The (100) surface of Pb2CdS3 (Imm2) (8.4 Å film) was studied in SCAN+rVV10, where its E_vac − E_CBM equals 3.55 eV.

A (001) slab of Ca₂BiF (P2₁/c, no. 14) (10.3 Å film) was studied in r2SCAN+SOC, where its E_vac − E_CBM equals 2.29 eV.